Computed values

orthorhombic Hg3 S1 Te2 in #44 by DFT-r2SCAN (remark: without LO-TO splitting) → highest Γ-point phonon frequency 239 cm-1
rhombohedral Ge3 N8 Zr3 in #166 by DFT-r2SCAN → m$_e$* 0.55 m₀
orthorhombic Co1 In2 Ir3 Zr2 in #21, under biaxial strain of +3% in the (010) plane by DFT-r2SCAN (remark: without LO-TO splitting) → highest Γ-point phonon frequency 241 cm-1
monoclinic Ga1 Nb1 O4 in #12, under biaxial strain of +3% in the (010) plane by r2SCAN+rVV10 → calculated energy band gap 4.08 eV